Calculated properties

OH-terminated m-ZrO2(001) (7.5 bridging OH nm⁻²), surface Zr atom (bonded to 6 O, and to Cl of the adsorbate; 1.1 Å below the adsorbate-free surface's top heavy atom) beside the adsorbed product of the step O-H* + AlMe2Cl → O-AlMeCl* + CH4, coverage = 0.93/nm2 | r2SCAN on r2SCAN+rVV10 geometries (remark: the product may have lower forms) | net Bader charge of the zirconium atom in the ground state 2.64 e | Q_Bader of Zr (final state, incl. core-hole charge) 2.69 e
TiN(001)/m-ZrO2(010)/TiN(001) stack with 5.5 extra O atoms per nm², Zr atom (bonded to 6 O at 2.04 to 2.26 Å and 1 F at 2.21 Å; bonded to the added F; 3.4 Å into the monoclinic ZrO2(010) from the electrode's outer plane) at interstitial F (2.1 Å into the monoclinic ZrO2(010) from the electrode's outer plane) in a stack | r²SCAN (remark: one small model of the interface; includes a wider rearrangement of the stack) | ground-state net Bader charge on the zirconium atom 2.69 e | number of electrons gained by the core-ionized atom in bands within ~1 eV of EF 0.45
NH2- and NH-covered beta-phase Si3N4(0001) (6.0 and 6.0 per nm², respectively), Zr atom (in C6H18N3Zr; bonded to 3 N, and to 2 N of the surface) of the adsorbed product of the step N-Zr(NEtMe)3* + NH3 → N-Zr(NH2)(NEtMe)2* + HNEtMe (earlier: Zr(NEtMe)4 binds at N-H and loses NEtMe as HNEtMe), coverage = 0.67/nm2 | r2SCAN on r2SCAN+rVV10 geometries (remark: the product may have lower forms) | net Bader charge of the zirconium atom in the ground state 2.42 e | Q_Bader of Zr (final state, incl. core-hole charge) 2.34 e | ΔN_Bader of the adsorbate (core-hole state minus ground state, overestimates charge transfer) 0.36
NbB2 in P6/mmm, #191, vacancy-assisted zirconium migration, occupying the Nb lattice site, associated with a missing Nb atom | r²SCAN | net atomic charge of Zr from Bader analysis, lowest-energy state 1.67 e | magnetic moment of the zirconium atom in the minimum-energy configuration 0 Bohr magnetons | relaxation volume Ω_rel of the lowest-energy state -1.8 Å^3 | d_min(Zr-B) in the lowest-energy configuration 2.46 Å | d_min(Zr-Nb) in the lowest-energy configuration 3.11 Å
RhAl in Pm-3m, #221, Zr_Al center | r²SCAN | Zr Bader charge 1.68 e | local magnetic moment on Zr 0 Bohr magnetons | trace of the relaxation volume tensor 10.0 Å^3 | nearest Zr–Rh separation 2.65 Å | nearest Zr–Al separation 3.02 Å
NbSi2 in P6222, Zr on Nb's site | r²SCAN | Zr Bader charge 1.33 e | local magnetic moment on Zr 0 Bohr magnetons | trace of the relaxation volume tensor 5.4 Å^3 | nearest Zr–Si separation 2.65 Å | nearest Zr–Nb separation 3.25 Å
TaSi2 in P6_222, #180, vacancy-assisted zirconium migration, occupying the Ta lattice site, associated with a missing Ta atom | r²SCAN | net atomic charge of Zr from Bader analysis, lowest-energy state 1.35 e | magnetic moment of the zirconium atom in the minimum-energy configuration 0 Bohr magnetons | relaxation volume Ω_rel of the lowest-energy state 1.2 Å^3 | d_min(Zr-Si) in the lowest-energy configuration 2.64 Å | d_min(Zr-Ta) in the lowest-energy configuration 3.22 Å
pristine Al(111), Zr atom (bonded to 4 N, and to 2 Al of the surface) of intact adsorbed Zr(NMe2)4, coverage = 0.91/nm2 | r2SCAN on r2SCAN+rVV10 geometries | net Bader charge of the zirconium atom in the ground state 2.14 e | Q_Bader of Zr (final state, incl. core-hole charge) 1.70 e | ΔN_Bader of the adsorbate (core-hole state minus ground state, overestimates charge transfer) 1.18
OH-terminated α-cristobalite SiO2(101) bearing 4.9 single Si–OH groups per square nanometer, Zr atom (in a molecule with no bond to the surface; bonded to 4 N) of intact adsorbed Zr(NEtMe)4, coverage = 0.61/nm2 | r2SCAN on r2SCAN+rVV10 geometries (remark: at best metastable, as a reacted form is lower) | net Bader charge of the zirconium atom in the ground state 2.32 e | Q_Bader of Zr (final state, incl. core-hole charge) 2.22 e | ΔN_Bader of the adsorbate (core-hole state minus ground state, overestimates charge transfer) 0.07
Zr substituting for Ti in amorphous Ti38B25N37, averaged over sites | r²SCAN (remark: a learned potential made the glass) | net Bader charge of Zr 1.90 e | QTAIM atomic volume of Zr 12.1 Å^3 | Zr magnetic moment 0 Bohr magnetons | distance from Zr to its nearest neighbor 2.11 Å
Pd2Si in P-62m, Zr migration by the vacancy mechanism, on Pd's site, paired with a vacancy of Pd | r²SCAN | net atomic charge of Zr from Bader analysis, lowest-energy state 1.71 e | magnetic moment of the zirconium atom in the minimum-energy configuration 0 Bohr magnetons | relaxation volume Ω_rel of the lowest-energy state 0.6 Å^3 | d_min(Zr-Si) in the lowest-energy configuration 2.81 Å | d_min(Zr-Pd) in the lowest-energy configuration 2.82 Å
interstitial Zr in amorphous W39Si23N38, inserted into the largest voids, then relaxed, average over sites | r²SCAN (remark: a learned potential made the glass) | QTAIM charge of Zr at the equilibrium position 1.97 e | VB(Zr), relaxed site 12.5 Å^3 | local magnetic moment of Zr in the relaxed position 0 Bohr magnetons | distance from Zr to its nearest neighbor at rest 2.14 Å
orthorhombic Hf0.5Zr0.5O2 between W(001) electrodes with 6.0 more O per nm², Zr atom (bonded to 7 O at 2.05 to 2.49 Å; 2.3 Å from the defect's centre; 3.0 Å into the orthorhombic Hf0.5Zr0.5O2 from the electrode's outer plane that the polarization points towards) at an O vacancy (2.1 Å into the orthorhombic Hf0.5Zr0.5O2 from the electrode's outer plane that the polarization points towards) in a stack | r²SCAN (remark: one small model of the interface; the stack has a lower, rebuilt form) | ground-state net Bader charge on the zirconium atom 2.59 e | number of electrons gained by the core-ionized atom in bands within ~1 eV of EF 0.82
interstitial Zr in amorphous W36Si14N50, inserted into the largest voids, then relaxed, average over sites | r²SCAN (remark: a learned potential made the glass) | electrons lost by Zr at the lowest-barrier hop's transition state (Bader analysis) 2.12 e | atomic volume of Zr from Bader analysis, saddle point of the easiest hop 13.1 Å^3 | Zr magmom at the transition state of the easiest hop 0 Bohr magnetons | nearest-neighbor distance of Zr at the saddle point of the lowest-barrier hop 2.08 Å